First-principles data

| formula | symmetry | theory | result |
|---|---|---|---|
| praseodymium nickel boride (PrNi₄B) | P6/mmm, #191 | r2SCAN meta-GGA | imaginary part of the interband dielectric function at 3 eV 13; imaginary part of the interband dielectric function at 5 eV 6.1 |
| intermetallic Ca₂NiRh₃Sn₄ | P-4m2, #115 | r2SCAN meta-GGA | imaginary part of the interband dielectric function at 0.5 eV 94; imaginary part of the interband dielectric function at 0.75 eV 56; imaginary part of the interband dielectric function at 1 eV 31; imaginary part of the interband dielectric function at 1.25 eV 23; imaginary part of the interband dielectric function at 1.5 eV 15; imaginary part of the interband dielectric function at 2 eV 11 |